At the r2SCAN+rVV10 level, I2Mg (R-3m) (+1.5% biaxial strain parallel to (0001)) shows an E(ε) − E(0) of 2.782 meV atom⁻¹ and an average in-plane stress (tensile positive) of 0.866 GPa.
At the MACE-MPA-0 (machine-learned potential) level, GeNi4Si3 (R3) (shear strain of +3.6% between the [11-20] and [0001] directions) shows an E(ε) − E(0) of 2.278 meV atom⁻¹ and a stress in shear of 1.749 GPa.
At the rigid-ion Morse (force field) level, GeO4Zr (I41/a) (+1.5% uniaxial deformation along [001]) shows an E(ε) − E(0) of 2.339 meV atom⁻¹ and a uniaxial stress σ (positive in tension) of 4.590 GPa.
At the PET-OMat-S (machine-learned potential) level, Co3Ni2Si10 (R-3m) (-4.5% biaxial (11-20) strain at constant perpendicular cell length) shows an E(ε) − E(0) of 70.99 meV atom⁻¹ and an average in-plane stress (tensile positive) of -21.50 GPa.
At the r2SCAN level, ClI2K3 (P-3m1) (-1.2% biaxial strain parallel to (11-20)) shows an E(ε) − E(0) of 0.936 meV atom⁻¹ and an average in-plane stress (tensile positive) of -0.320 GPa.
At the r2SCAN level, YSc4InN6 (Cm) (+2% biaxial strain in the (100) plane, other dimensions held) shows an E(ε) − E(0) of 12.72 meV atom⁻¹ and an average in-plane stress (tensile positive) of 8.223 GPa.
At the r2SCAN+D3(BJ) level, S5Te3V2W2 (Cm) (-1.2% biaxial strain parallel to (100)) shows an E(ε) − E(0) of 4.193 meV atom⁻¹ and an average in-plane stress (tensile positive) of -2.595 GPa.
According to MACE-MPA-0+D3(BJ) (machine-learned potential), AlH6La (R-3m) (+1% biaxial strain parallel to (0001)) has an E(ε) − E(0) of 0.889 meV atom⁻¹ and an average in-plane stress (tensile positive) of 1.470 GPa.
According to PBE, Pb3Sn2S2Se3 (R-3m) (+2% biaxial strain in the (10-10) plane) has an E(ε) − E(0) of 5.528 meV atom⁻¹ and an average in-plane stress (tensile positive) of 1.580 GPa.
At the PBE level, CsI (Fm-3m) (+3% biaxial strain in the (111) plane) shows an E(ε) − E(0) of 3.512 meV atom⁻¹ and an average in-plane stress (tensile positive) of 0.302 GPa.
At the r2SCAN level, Ti2Ni2GeSi (P21/m) (-1% biaxial strain in the (010) plane) shows an E(ε) − E(0) of 2.556 meV atom⁻¹ and an average in-plane stress (tensile positive) of -3.000 GPa.
At the PBE+D3(BJ) level, Mg2AsCl (P3m1) (+1.2% biaxial strain in the (0001) plane) shows an E(ε) − E(0) of 2.306 meV atom⁻¹ and an average in-plane stress (tensile positive) of 1.283 GPa.
According to Stillinger-Weber (force field), CdHgS2 (P3m1) (-3.6% biaxial (10-10) strain at constant perpendicular cell length) has an E(ε) − E(0) of 32.67 meV atom⁻¹ and an average in-plane stress (tensile positive) of -6.202 GPa.
At the PET-MAD-S 1.6 (machine-learned potential) level, a free-standing 2D crystal of MoO6W (biaxial strain ε_∥ = +0.8%) shows an E(ε) − E(0) of 1.954 meV atom⁻¹ and a mean in-plane stress (σ_xx + σ_yy)/2 (negative in compression) of 2.226 N/m.
According to MACE-MPA-0 (machine-learned potential), GeNi2Pd2Si3 (Pm) (+1.5% biaxial (010) strain at constant perpendicular cell length) has an E(ε) − E(0) of 6.505 meV atom⁻¹ and an average in-plane stress (tensile positive) of 4.782 GPa.
At the LDA level, GaInO3 (R32) (+1% biaxial strain parallel to (0001)) shows an E(ε) − E(0) of 2.699 meV atom⁻¹ and an average in-plane stress (tensile positive) of 3.888 GPa.
According to SevenNet-l3i5 (machine-learned potential), PbSn2Se3 (P-3m1) (-3% uniaxial strain along [0001]) has an E(ε) − E(0) of 2.644 meV atom⁻¹ and a uniaxial stress σ (positive in tension) of -0.960 GPa.
According to PBEsol, Cu2GaInO4 (C2/m) (-2% uniaxial deformation along [001]) has an E(ε) − E(0) of 2.759 meV atom⁻¹ and a uniaxial stress σ (positive in tension) of -3.427 GPa.
According to GFN1-xTB (tight binding), 3C-CSi (+1.5% biaxial strain parallel to (001)) has an E(ε) − E(0) of 5.429 meV atom⁻¹ and an average in-plane stress (tensile positive) of 5.076 GPa.
At the CHGNet 0.3.0 (machine-learned potential) level, GeO8Si3 (C2/m) (+1% biaxial strain parallel to (100)) shows an E(ε) − E(0) of 2.223 meV atom⁻¹ and an average in-plane stress (tensile positive) of 4.199 GPa.
According to PET-MAD-S 1.6 (machine-learned potential), a sheet of NiPtO4 (+4% biaxial strain in its plane) has an E(ε) − E(0) of 34.87 meV atom⁻¹ and a mean in-plane stress (σ_xx + σ_yy)/2 (negative in compression) of 5.264 N/m.
At the r2SCAN level, Hf3Nb2O10 (I4/mmm) (+2.4% biaxial strain in the (001) plane, other dimensions held) (remark: doubtful: two programs disagree under PBEsol) shows an E(ε) − E(0) of 24.73 meV atom⁻¹.
At the PBEsol+D3 level, Au2SnTe4Zn (I-42m) (shear strain of +3.38% between the [110] and [001] directions) (remark: doubtful: it includes the strain energy of another functional's geometry) shows an E(ε) − E(0) of 2.103 meV atom⁻¹.
At the PBEsol level, Mg2SnSiAs4 (I-4) (-3% biaxial strain in the (110) plane) shows an E(ε) − E(0) of 12.94 meV atom⁻¹ and an average in-plane stress (tensile positive) of -2.595 GPa.
According to PET-OMAD-S (machine-learned potential), hexagonal O3W (P6/mmm) (-1.6% uniaxial deformation along [0001]) has an E(ε) − E(0) of 7.204 meV atom⁻¹ and a uniaxial stress σ (positive in tension) of -9.836 GPa.
According to PBE, RhCo3Si4 (R3) (+2.4% biaxial strain in the (0001) plane) has an E(ε) − E(0) of 14.42 meV atom⁻¹ and an average in-plane stress (tensile positive) of 8.263 GPa.
At the PBEsol level, In2Ga3AlAs6 (P1) (+2.4% biaxial strain in the (001) plane) (remark: doubtful: it relaxed to a cell whose proportions differ from the given one's by over 8%) shows an E(ε) − E(0) of 11.84 meV atom⁻¹ and an average in-plane stress (tensile positive) of 3.175 GPa.
At the MACE-MPA-0 (machine-learned potential) level, Ga2SeTe3Tl2 (Fmm2) (+0.75% uniaxial deformation along [100]) shows an E(ε) − E(0) of 0.324 meV atom⁻¹ and a uniaxial stress σ (positive in tension) of 0.450 GPa.
According to PBEsol, Na4H3F (P4/mmm) (+1.5% shear strain between [110] and [001]) has an E(ε) − E(0) of 0.143 meV atom⁻¹ and a stress in shear of 0.349 GPa.
According to PBE, HgSeTeZn (R3m) (-3% biaxial strain parallel to (10-10)) has an E(ε) − E(0) of 11.37 meV atom⁻¹ and an average in-plane stress (tensile positive) of -1.934 GPa.
According to EAM (force field), MgAg6 (I4/mmm) (-0.5% uniaxial strain along [100]) has an E(ε) − E(0) of 0.111 meV atom⁻¹ and a uniaxial stress σ (positive in tension) of -0.405 GPa.
According to PBEsol, BaO6SrTi2 (Pmm2) (+0.5% biaxial strain parallel to (100)) has an E(ε) − E(0) of 0.407 meV atom⁻¹ and an average in-plane stress (tensile positive) of 1.303 GPa.